Within HSE06, HP3-SiS2 (P = 3 GPa) is found to have an electron effective mass of 0.44 electron masses.